* Bi6Hf9Te16 (P-3, trigonal): r²SCAN+rVV10 ΔHf -0.7 eV/atom
* HgVO3 (P-1): r²SCAN+rVV10 ΔHf -1.9 eV/atom
* Mg8Cd8Zn16GeTe31 (Cm, monoclinic): HSEsol ΔHf -0.6 eV/atom
* Sc3RhS6 (F222): r²SCAN+rVV10 ΔHf -1.8 eV/atom
* InClF2 (Cmcm, orthorhombic): r²SCAN+rVV10 ΔHf -2.3 eV/atom
* W4Co15 (P63/m, hexagonal): r2SCAN ΔHf 0.1 eV/atom
* V3(PO4)2 (P21/c, monoclinic): HSE06 ΔHf -2.5 eV/atom
* SrZnPF (P4/nmm, tetragonal): r²SCAN+rVV10 ΔHf -2.1 eV/atom
* Ta6MoN7 (P-62m): r2SCAN ΔHf -1.2 eV/atom
* Ge4Te3Se4 (P-1, triclinic), nonmagnetic calculation: r²SCAN+rVV10 ΔHf -0.1 eV/atom
* MnGa4Al (I4/mcm, tetragonal): r2SCAN ΔHf 0.0 eV/atom
* ZnGa2SnAs4 (I-42m, tetragonal): r²SCAN+rVV10 ΔHf -0.3 eV/atom
* SiN (Pbca, orthorhombic): r2SCAN ΔHf -1.0 eV/atom
* Mo7Tc2Pb (Cmcm, orthorhombic): r²SCAN+rVV10 ΔHf 0.1 eV/atom
* LaIn3 (Pm-3m): r2SCAN ΔHf -0.6 eV/atom [observed: formation enthalpy = -49.94 kcal/mol, or -0.5414 eV/atom (AuCu3 type, 298 K, DTA)]
* Be9C3N2 (Pnnm, orthorhombic): r2SCAN ΔHf -0.6 eV/atom